orthorhombic strontium palladium copper arsenide Sr2PdCuAs2 in Amm2, no. 38
functional: PET-OMat-S (machine-learned potential)
atomic volume: 24 Å3/atom

Ga4TeSeS2 in Cm
functional: LDA
atomic volume: 23 Å3/atom